When rutile GeO2 (P42/mnm) with Hf on 6.25% of the Ge sites (2.2×10²¹ cm⁻³) (periodic array of neutral dopants, at the undoped r2SCAN lattice, no spin-orbit coupling) is calculated with TASK on r²SCAN geometries (remark: the same calculation in HSE06 missed its lab check), the calculated shift in bandgap energy from the undoped to the doped crystal (host-like band edges) is 0.320 eV.

When an isolated slab with 6 metal-atom layers built from bulk P42/nmc HfO2 in the (001) orientation (atomic oxygen chemisorbed as peroxide, 1 per side in each 25 Å² surface cell, axes of the 3.6 × 3.6 × 5.2 Å cell) is calculated with LDA on r²SCAN+rVV10 geometries (remark: not checked against measurements; the bare film is only metastable; it may have no barrier to the lower form; only metastable), the ΔE_rxn for bare film + O2 → surface peroxide, per O added (negative if exothermic) is -0.388 eV.

We ran PW6B95-D3(BJ)//ωB97X-D3(BJ) on the gas-phase protolysis Rh(hfac)(CO)2 + (CH3)2NNH2 → Rh(CH3N(CH3)NH)(CO)2 + Hhfac (Hhfac: hexafluoroacetylacetone (enol), hfac: hexafluoroacetylacetonate) (remark: the same calculation in ωB97M-V missed its lab check on transition metals' reaction enthalpies) and found that its ΔH_rxn at 298 K is 68.2 kJ mol⁻¹.

We ran DFT-r2SCAN on an O atom (bonded to 3 Ga; 1.75 Å from the defect) at interstitial H (charge -1; as a hydroxyl; nearest metals Ga at 2.2 Å, Ga at 2.3 Å, Ga at 2.3 Å, Ga at 2.6 Å and Ga at 2.7 Å) in amorphous In-Ga mixed oxide with a molar In-to-Ga ratio of 1:5 (remark: such values missed their lab check; a learned potential made the glass; metals trap two of the electrons, and in HSE06 such forms are almost never as stable as charge +1; includes a lasting rearrangement of the glass) and found that its ¹⁷O QCC (C_Q) is 4.41 MHz and its asymmetry parameter η of the electric field gradient tensor is 0.62.

When a near-interface N vacancy complexed with 2 H atoms for Si3N4 on the polar faces of GaN (interface 1 between GaN (Ga face, (0001)) and amorphous Si3N4, 1.5 Å into the Si3N4) is calculated with HISS (remark: one site in one model; the passivant doesn't stay bonded at the defect; the defect moves or rebonds away from this site; the same calculation in HSE06 missed its lab check), the thermodynamic charge-state transition energy (+3/+1) from the valence band top of GaN is 1.49 eV.

We ran rev-vdW-DF2 on an ordered monolayer of the silanetriol C12H28O3Si (O-H* + R-Si(OH)3 → O-Si(OH)2R* + H2O, R = dodecyl) on (0001)-oriented β-Si3N4 functionalized with OH (6.0 nm⁻²) and NH (6.0 nm⁻²) (4 × 10¹⁴ molecules/cm², 2 per cell) (remark: this kind of calculation missed its lab check; the silanes aren't cross-linked) and found that its height of the monolayer's topmost atom above that of the uncoated surface, excluding hydrogen atoms is 13.5 angstrom.

When aqueous Ge-Si scission with HF as the etching species (Ge(SiH3)(OH)2-SiH3 cluster for SiGe) (1 M etchant, +4 explicit H2O, direct reaction, no adduct formed) is calculated with ωB97M-V/SMD//B3LYP-D4 (remark: this method missed its lab check; ωB97M-V's barriers for Ge and SiGe are far above those from measured etch rates), the contribution of the gas-phase electronic energy to Δ‡G at T = 25 °C is 73.9 kJ mol⁻¹, the implicit-solvent correction to the activation free energy at 25 °C is 22.3 kJ mol⁻¹, the vibrational zero-point term in the activation Gibbs energy at T = 25 °C is -7.2 kJ mol⁻¹, the thermal contribution to the activation enthalpy (excluding zero-point energy) at 25 °C is -2.8 kJ mol⁻¹ and the −TΔ‡S (25 °C) is 60.9 kJ mol⁻¹.

When the transition state of OH⁻-mediated Ti-O bond scission in Ti(OH)3-OTi(OH)3 (a TiO2 cluster model) in aqueous solution (6 further explicit waters, etchant at 1 mol/L, hydrolysis; at this point: Ti-O breaks) is calculated with ωB97M-V/SMD//B3LYP-D4, the WBI(Ti–O_leaving) is 0.10, the net atomic charge of the titanium centre from intrinsic atomic orbitals is 1.50 e and the IAO charge on the leaving O is -0.82 e.

We ran DFT-r2SCAN on an O vacancy near the interface of HfO2 on In-terminated InP(001) (0.3 Å into the amorphous HfO2 from interface 1, the upper cation-terminated (001) face of InP against HfO2, at a site bonded to 1 Hf + 2 In, Fermi level at the VBM of InP, against O2 molecules) (remark: one site in one model; includes a wider rearrangement of the stack; not converged with the cell's size; a lower structure may be missing; not checked against measurements) and found that its E_form(q = +2) is -0.06 eV.

We ran transition-state theory on r²SCAN+rVV10 on the reaction Si-O + NH3 → Si-NH2 + H-O of one molecule with one Si-O bond in vitreous Zn2SiO4 (one site chosen for a low-lying TS, bond length 1.6 Å, attacked Si neighbors: 4 O, leaving O neighbors: 1 Si + 1 Zn, Si–O–Zn angle: 109°) (remark: not checked against measurements; a learned potential made the glass; other bonds change too; the search is unsure in glasses with a metal; includes the molecule's move from another atom, where it may react more easily; leaves out any barrier to the bond's final parting; no tunnelling or back reaction) and found that its decadic logarithm of the rate coefficient in s⁻¹ for a molecule in the site neighbouring the bond at 400 °C is 5.1 and its decadic logarithm of the rate coefficient in s⁻¹ for a molecule in the site neighbouring the bond at 900 °C is 8.5.

When a Zn atom (bonded to 4 O; 1.94 Å from the defect) at an O vacancy holding one H (charge +1; as H on metal; the missing O was bonded to 2 In and 2 Zn; nearest metals Zn at 1.9 Å, In at 2.0 Å, Zn at 2.3 Å, In at 2.4 Å and Zn at 3.3 Å) in amorphous In-Zn mixed oxide with a molar In-to-Zn ratio of 1:2 is calculated with DFT-r2SCAN (remark: such values missed their lab check; a learned potential made the glass), the nuclear quadrupole coupling constant C_Q of ⁶⁷Zn is 31.2 MHz and the asymmetry parameter η of the electric field gradient tensor is 0.27.

We ran r²SCAN with HSE06 band edges on Au replacing Sr (Au_Sr) in cubic strontium titanium trioxide (remark: this method missed its lab check) and found that its highest stable charge state is 3 e and its lowest stable charge state q is -1 e.

We ran ωB97M-V//ωB97X-D3(BJ) on the gas-phase dissociation Ru(NH2)(hfac)(CO)2⁺ → Ru(hfac)(CO)2⁺ + NH2 (hfac: hexafluoroacetylacetonato) (remark: not checked against measurements) and found that its dissociation energy at 0 K is 2.56 eV.

We ran PBEsol on HSE06 geometries on an In–Se defect pair (In_Si–Se_Si) in diamond cubic elemental silicon (charge 0, spin 1/2, about C3v symmetry, nucleus: Si with 3 Si at 2.34 Å and 1 Se at 2.48 Å, with the most spin, mean of 3 alike) (remark: probably depends on the cell's size; the isotropic part lacks core polarization) and found that its isotropic HFCC of ²⁹Si is -19.8 MHz and its ²⁹Si anisotropic HFCC A_aniso (A∥ = A_iso + 2A_aniso) is -10.3 MHz.

When a Zn atom (bonded to 4 O; 3.72 Å from the defect) at interstitial H (charge -1; as H on metal; nearest metals Zn at 1.7 Å, Zn at 1.7 Å, Zn at 2.6 Å, Ga at 2.7 Å and Zn at 2.7 Å) in amorphous Ga-Zn mixed oxide with a molar Ga-to-Zn ratio of 1:2 is calculated with DFT-r2SCAN (remark: such values missed their lab check; a learned potential made the glass; usually not the lowest form at this charge), the nuclear quadrupole coupling constant C_Q of ⁶⁷Zn is 18.1 MHz and the asymmetry parameter η of the electric field gradient tensor is 0.40.

When the reaction AlH3* → AlH2* + H* on Al-terminated NiAl(100) is calculated with harmonic transition-state theory on RPBE//rev-vdW-DF2, the log10 of the forward rate constant in s⁻¹ at 200 °C is 9.7, the log10 of the forward rate constant in s⁻¹ at 300 °C is 10.4, the log10 of the forward rate constant in s⁻¹ at 400 °C is 10.9, the log10 k_b (s⁻¹ per site, unit coverages) at 300 °C is 7.8 and the log10 of the reactive sticking coefficient at 300 °C is 0.0.

When F⁻ attack on a Ge(OH)3-OGe(OH)3 cluster representing GeO2 with Ge–O bond rupture in aqueous medium (explicit solvation by 6 further H2O, 1 mol dm⁻³ etchant, by an associative mechanism) is calculated with ωB97M-V/SMD//B3LYP-D4 (remark: this method missed its lab check), the Gibbs free energy of the reactant complex relative to the separated reactants at 25 °C is -6.6 kJ mol⁻¹, the ΔG‡(TS1) vs. separated reactants (Ge–F formation, 25 °C) is 7.3 kJ mol⁻¹, the ΔG of the adduct intermediate with respect to the separate reactants at 25 °C is -21.6 kJ mol⁻¹, the ΔG‡(TS2) with respect to the separated reactants for Ge–O bond scission at 25 °C is 35.8 kJ mol⁻¹ and the Gibbs free energy of the product complex relative to the separated reactants at 25 °C is -4.5 kJ mol⁻¹.

We ran transition-state theory on RPBE with r²SCAN+rVV10's prefactor on an isolated Pt adatom on W(100) (remark: the same calculation in r2SCAN+rVV10 missed its lab check on barriers) and found that its hop frequency per pathway in the second easiest direction at 25 °C is 4.5 s⁻¹, its hop frequency per pathway in the second easiest direction at 100 °C is 940 s⁻¹, its hop frequency per pathway in the second easiest direction at 250 °C is 410000 s⁻¹ and its hop frequency per pathway in the second easiest direction at 400 °C is 1.2e+07 s⁻¹.

When a vacancy–vacancy defect pair (Vac_Ge–Vac_O) in alpha-quartz germanium(IV) oxide (charge +1, spin 1/2, about C1 symmetry, nucleus: Ge with 4 O at 1.74 to 1.77 Å, 1.77 Å from the atom with the most spin) is calculated with DFT-HSE06, the e²qQ/h of ⁷³Ge is 8.84 MHz, the η_Q is 0.31, the atomic spin population (Voronoi partitioning) is -0.005 electrons, the s contribution to the site's PAW-sphere spin magnetisation is -0.008 electrons, the atomic p spin population ρ_p (PAW sphere) is -0.013 electrons and the d-projected spin magnetization within the atom's PAW sphere is 0.008 electrons.

When the reaction SiCl2F* → SiCl2* + F* on Si-terminated HfSi(210) (axes b < c < a) is calculated with optB88-vdW//rev-vdW-DF2 (remark: not checked against measurements), the reaction energy E_rxn, non-interacting separate adsorbates is -0.01 eV.

When an O atom (bonded to 2 Ga and 1 Zn at 1.85 to 2.01 Å) in amorphous Ga-Zn mixed oxide with a molar Ga-to-Zn ratio of 1:1 (quenched structure 7, no defects) is calculated with LAK on r²SCAN geometries (remark: such values missed their lab check; a learned potential made the glass; the sign means little, as η is near 1), the ¹⁷O QCC (C_Q) is 4.34 MHz.

When the third saddle point along the reaction path for Si–O bond rupture by HF in water-solvated Si(OH)3-OSi(OH)3 (cluster model for SiO2) (6 further explicit waters, etchant at 1 mol/L, associative path; at this point: Si-O breaks) is calculated with B3LYP-D4/C-PCM, the Si–O distance to the leaving group is 2.267 angstrom and the modulus of the imaginary frequency ω_i is 134 cm⁻¹.

We ran ωB97M-V//ωB97X-D3(BJ) on the exchange reaction RuHCl(CO)3(g) + AlH3(g) → RuH2(CO)3(g) + AlH2Cl(g) (remark: not checked against measurements) and found that its ΔH_rxn at 298 K is -71.9 kJ mol⁻¹, its Gibbs free energy of reaction at 100 °C and 1 bar is -77.8 kJ mol⁻¹, its Gibbs free energy of reaction at 200 °C and 1 bar is -79.8 kJ mol⁻¹, its Gibbs free energy of reaction at 300 °C and 1 bar is -81.8 kJ mol⁻¹ and its Gibbs free energy of reaction at 400 °C and 1 bar is -83.8 kJ mol⁻¹.

When the etch step (*Ge)(*GeH)GeF2 → the surface without it + GeF2(g) (GeF2 leaving; once the site has reacted with 1 HF) on Ge(110), with one H on each top Ge atom (1.36 nm² cell) is calculated with transition-state theory on HSE06-D3(BJ)//r²SCAN+rVV10 with a ωB97M-V cluster correction (remark: r2SCAN+rVV10 missed its lab check on barriers), the log10(k/s⁻¹) for barrier crossing at 25 °C is -15.0, the log10(k/s⁻¹) for barrier crossing at 250 °C is -2.5 and the log10(k/s⁻¹) for barrier crossing at 600 °C is 4.2.